First-principles data

- MoCl5 adsorbed on the clean InP(110) surface, molecularly adsorbed at 0.68 per nm²: rev-vdW-DF2//r2SCAN+rVV10 (remark: the same calculation in r2SCAN+rVV10 missed its lab check; partly dissociated, with a bond stretched by over 18%) adsorption energy E_ads (negative = exothermic) -1.75 eV
- Ru_3/1T-SnS2 (monolayer), unreacted adsorbed state: rev-vdW-DF2 (remark: the same calculation in r2SCAN+rVV10 missed its lab check; a much lower form may have been missed; rests on an intact structure that is metastable against reacting with the surface; its magnetic state differs between methods; the flat form isn't level) energy of the heaped or upright form less the flat-lying form 0.67 eV
- free pair of neutral hydrogen and tungsten atoms, classical trajectories on the repulsive branch of the lowest potential curve found, H impinging on stationary W, laboratory impact energy: scalar-relativistic r2SCAN (remark: not checked against measurements) stopping cross section due to elastic nuclear collisions at 101 eV 1.30 eV Å², stopping cross section due to elastic nuclear collisions at 302 eV 1.90 eV Å², stopping cross section due to elastic nuclear collisions at 1005 eV 2.46 eV Å², stopping cross section due to elastic nuclear collisions at 3016 eV 2.73 eV Å²
- zinc-blende Si0.5Ge0.5, N dopant on a Si site (N(Si)), ordered-alloy cell, spin magnetization 1 μB with defect charge 0 and 0 μB with defect charge -1, defect charge -1 taken in a metastable atomic arrangement: r²SCAN (remark: the same atoms are lower as another defect) configuration coordinate displacement ΔQ for the 0/-1 transition 0.62 amu^½ Å, max. atomic displacement, 0/-1 0.02 angstrom
- bixbyite In2O3 (space group Ia-3), Ni on In's site, charge 0, spin 1/2, on the In site with 6 O at a mean 2.18 Å, about Ci symmetry, nucleus: In with 6 O at 2.11 to 2.25 Å, 3.79 Å from the atom with the most spin, mean of 2 alike: PBEsol on HSE06 geometries NQCC of ¹¹⁵In -133 MHz, Voronoi atomic spin population ρ 0.000 electrons
- amorphous SiO2 with 4.1 OH per nm², C6H6 adsorbed, 1.45 nm² cell: transition-state theory on r2SCAN+rVV10 (remark: not checked against measurements; one patch of a glass that a learned potential made; the slab has a lower form) Arrhenius E_des for intact molecular desorption at 250 °C 0.55 eV, log10 of the frequency factor for molecular desorption in s⁻¹ at 250 °C 15.1, log10 of the rate coefficient for molecular desorption in s⁻¹ at 150 °C 8.5, log10 of the rate coefficient for molecular desorption in s⁻¹ at 250 °C 9.8, log10 of the rate coefficient for molecular desorption in s⁻¹ at 350 °C 10.6, log10 of the rate coefficient for molecular desorption in s⁻¹ at 450 °C 11.2
- Pca2₁ HfO2 with 6.25% Yb on cation sites, compensated by vacancies on 1.56% of O sites, unstressed, one Hf30Yb2O63 SQS, uniform polarization inversion, polar → tetragonal → reversed polar: PBEsol (remark: the same calculation in r2SCAN+rVV10 missed its lab check; the tetragonal structure is distorted; real films switch at far lower fields) intrinsic coercive field for forward switching, from the steepest slope of the energy path 16.4 MV/cm, intrinsic coercive field from the maximum slope of the switching path, backward 13.2 MV/cm
- the gas-phase ion-pair formation e⁻ + SiCl(OH) → Si(OH)⁺ + Cl⁻ + e⁻: r2SCAN-D4//ωB97X-D3(BJ) (remark: not checked against measurements) thermochemical threshold at 0 K 7.86 eV
- monoclinic gallium oxide, As dopant on an O site (As(O)), threefold-coordinated O site with two tetrahedral Ga neighbors, -1 charge state, As displaced off-site, free-carrier scattering neglected, defect concentration 1×10²⁰ cm⁻³, directionally averaged: HSE06 (partly with r2SCAN force constants) + T-matrix and Boltzmann transport (remark: the same calculation in r2SCAN missed its lab check on dopants that give free carriers; the defect's scattering is probably a little low) κL (300 K, defect IFC perturbation only) 12.6 W/mK
- the gas-phase dissociative ionization e⁻ + MoMe3 → MoMe2⁺ + CH3 + 2 e⁻: ωB97M-V//ωB97X-D3(BJ) (remark: not checked against measurements) thermochemical threshold at 0 K 9.81 eV
- CHCCH* → CHC* + CH* on Mo(110): optB88-vdW//rev-vdW-DF2 (remark: the same calculation in rev-vdW-DF2 missed its lab check) activation energy from the adsorbed reactant 0.51 eV
- InAs (F-43m) with a substitutional sulfur concentration of 1.1×10²¹ cm⁻³ (6.25% of the arsenic sublattice), neutral dopants in a periodic supercell, lattice constants fixed at the undoped r2SCAN+rVV10 values, without SOC: LAK on r2SCAN geometries (remark: not checked against measurements) calculated host Eg without dopants 0.589 eV